Computed values

Crystal & Space group & Case & Theory & Conduction band minimum below the vacuum level [eV] \\
\hline
K2CaBr4 & C2/m & (100) surface, 18.3 Å film & GAM & 1.84 \\
BeCdSn2As4 & I-4 & (100) surface, 5.8 Å film & HSE06 & 4.07 \\